{"compound": "Al-doped Σ3 (112)[1-10] symmetric tilt grain boundary in bcc Mo", "system": "one solute atom per 0.73 nm²", "method": "r2SCAN meta-GGA", "remark": "only its sign was checked against measurements", "Rice-Wang change in cleavage work per impurity atom (negative when embrittling), impurity at its minimum-energy site on either cleaved surface [eV]": -0.79, "Δ(2γ_int), solute at its most stable site on either fracture surface [J m⁻²]": -0.17}